{"formula": "Cu2NiF6", "sg": "C2/m", "xc": "r2SCAN+U", "atomic volume [A^3/atom]": 11}
{"formula": "TlHgScCl6", "sg": "No. 163", "xc": "r2SCAN+rVV10", "atomic volume [A^3/atom]": 29}
{"formula": "Cs6Po2O", "sg": "No. 164", "xc": "r2SCAN+rVV10", "atomic volume [A^3/atom]": 43}
{"formula": "CoTi6N4", "sg": "Cmcm", "xc": "r2SCAN meta-GGA", "atomic volume [A^3/atom]": 11}
{"formula": "Rb2PtI2Cl4", "sg": "No. 139", "xc": "r2SCAN+rVV10", "atomic volume [A^3/atom]": 31}
{"formula": "Eu(NH3)2Br2", "sg": "C2/m", "xc": "r2SCAN+rVV10", "atomic volume [A^3/atom]": 16}
{"formula": "Mg3CrI8", "sg": "C2/m", "xc": "r2SCAN+U+rVV10", "atomic volume [A^3/atom]": 34}
{"formula": "Na2ZnSiS4", "sg": "No. 82", "xc": "r2SCAN meta-GGA", "atomic volume [A^3/atom]": 22}
{"formula": "MnFeTi(PO4)3", "sg": "No. 161", "xc": "r2SCAN+U", "atomic volume [A^3/atom]": 12}
{"formula": "CoNi2Ir8", "sg": "No. 12", "xc": "r2SCAN meta-GGA", "atomic volume [A^3/atom]": 13}
{"formula": "La5Cu4GaAl15", "sg": "I4mm", "xc": "r2SCAN meta-GGA", "atomic volume [A^3/atom]": 20}
{"formula": "Na5PuO4", "sg": "C2/m", "xc": "r2SCAN meta-GGA", "atomic volume [A^3/atom]": 17}